Li2SiWO6 (R-3, no. 148), R-3 order with 0% unlike pairs / DFT-PBEsol / energy relative to the ordered R3 structure: 169.9 meV atom⁻¹
BiRh4P3S4 (R3, no. 146), P1 order with 50% unlike pairs / PET-OMAD-S+D3(BJ) (machine-learned potential) / energy relative to the ordered R3 structure: -0.855 meV atom⁻¹
As3SeS2Cl3 (P1), P1 order with 40% unlike pairs / HSE06+D3(BJ) (remark: doubtful: it includes the strain energy of another functional's geometry) / energy relative to the ordered R3 structure: 78.92 meV atom⁻¹
SnZrTiS6 (R-3, no. 148), R-3 order with 100% unlike pairs / SevenNet-l3i5 (machine-learned potential) (remark: doubtful: it includes the strain energy of another functional's geometry) / energy relative to the ordered R3 structure: -0.379 meV atom⁻¹